NaBr·2H2O in P21/c, point defect O_Br by HSE06 => (+1/-1) level relative to the valence band maximum 2.00 eV, (+1/-1) level's depth below the conduction band minimum 3.74 eV
IGZO (InGaZnO4) in P2/m, Al_Ga–N_O pair, alloy in an ordered configuration by HSE06 (remark: Al_Ga–N_O(+5) may not be converged; Al_Ga–N_O(+4) has rearranged away from the named sites; Al_Ga–N_O(+4) may not be converged) => (+5/+4) level relative to the valence band maximum 0.12 eV, (+5/+4) level's depth below the conduction band minimum 2.86 eV
ordered Mg0.4Cd0.6Se in I-4m2, point defect V_Cd, at (0, 0, 0.2) on a 4e lattice site by r2SCAN+rVV10 with HSE06 band edges => (-1/-2) level relative to the valence band maximum 1.29 eV, (-1/-2) level's depth below the conduction band minimum 0.96 eV
monoclinic CaGe2O5, point defect V_Ca by HSE06 => (+2/+1) level relative to the valence band maximum 0.23 eV, (+2/+1) level's depth below the conduction band minimum 4.40 eV, (-1/-2) level relative to the valence band maximum 1.59 eV, (-1/-2) level's depth below the conduction band minimum 3.04 eV
HfO2 in Pca21, Zr on Hf's site next to a vacancy of Hf by r2SCAN (remark: the host may rearrange around Zr_Hf–v_Hf(-1); Zr_Hf–v_Hf can rearrange into a lower defect) => (-1/-2) level relative to the valence band maximum 1.05 eV
ordered AgBSe0.5S1.5 in C2, point defect V_S, Wyckoff site 4c, atomic coordinates 0.26, 0.22, 0.35 by r2SCAN with HSE06 band edges => (+2/0) level relative to the valence band maximum 0.83 eV, (+2/0) level's depth below the conduction band minimum 1.91 eV, (0/-1) level relative to the valence band maximum 2.01 eV, (0/-1) level's depth below the conduction band minimum 0.73 eV, (-1/-2) level relative to the valence band maximum 2.30 eV, (-1/-2) level's depth below the conduction band minimum 0.44 eV
AgCuAl2Se4 in I-42m, interstitial Se by r2SCAN with HSE06 band edges => (+1/0) level relative to the valence band maximum 0.49 eV, (+1/0) level's depth below the conduction band minimum 1.26 eV, (0/-1) level relative to the valence band maximum 1.61 eV, (0/-1) level's depth below the conduction band minimum 0.13 eV, (-1/-2) level relative to the valence band maximum 1.73 eV, (-1/-2) level's depth below the conduction band minimum 0.01 eV
alpha-PbO2-type SnO2 in Pbcn, interstitial Li by r2SCAN with HSE06 band edges => (+1/0) level relative to the valence band maximum 3.11 eV, (+1/0) level's depth below the conduction band minimum 0.02 eV
zinc-blende Ge0.5Si0.5, point defect In_Si by r2SCAN with HSE06 band edges => (0/-1) level relative to the valence band maximum 0.15 eV, (0/-1) level's depth below the conduction band minimum 0.94 eV
BiSbTe3 in R3m, F on Te's site, site 3a at 0 0 0.39 by HSE06 => (+1/0) level relative to the valence band maximum 0.64 eV, (+1/0) level's depth below the conduction band minimum 0.00 eV
In2GaF5 in C2/c, point defect O_F, at (0, 0.84, 0.25) on a 4e lattice site by r2SCAN+rVV10 with HSE06 band edges (remark: further charges may be stable) => (+1/-1) level relative to the valence band maximum 0.90 eV, (+1/-1) level's depth below the conduction band minimum 2.01 eV
ordered Hg0.25Cd0.75Se in P-43m, point defect V_Hg by r2SCAN+rVV10 with HSE06 band edges => (+2/-1) level relative to the valence band maximum 0.25 eV, (+2/-1) level's depth below the conduction band minimum 0.82 eV, (-1/-2) level relative to the valence band maximum 0.56 eV, (-1/-2) level's depth below the conduction band minimum 0.50 eV
Bi2O2(SO4) in C2/c, point defect C_O, 8f (0.09, 0.36, 0.78) by DD-RSH-CAM (remark: further charges may be stable) => (+4/-2) level relative to the valence band maximum 2.97 eV, (+4/-2) level's depth below the conduction band minimum 1.83 eV
silica (SiO2) in Cc, point defect Al_Si, 4a site at (0, 0.13, 0) by r2SCAN with HSE06 band edges (remark: further charges may be stable) => (0/-1) level relative to the valence band maximum 2.78 eV, (0/-1) level's depth below the conduction band minimum 4.72 eV
wurtzite AlN in P63mc, Zr on Al's site next to Zr on Al's site by HSE06 => (+2/+1) level relative to the valence band maximum 3.46 eV, (+2/+1) level's depth below the conduction band minimum 2.14 eV, (+1/0) level relative to the valence band maximum 4.05 eV, (+1/0) level's depth below the conduction band minimum 1.55 eV, (0/-1) level relative to the valence band maximum 4.78 eV, (0/-1) level's depth below the conduction band minimum 0.82 eV
ScF3 in Pm-3m, interstitial Cu by r2SCAN with HSE06 band edges (remark: further charges may be stable) => (+2/+1) level relative to the valence band maximum 3.79 eV, (+2/+1) level's depth below the conduction band minimum 5.01 eV, (+1/-1) level relative to the valence band maximum 7.03 eV, (+1/-1) level's depth below the conduction band minimum 1.77 eV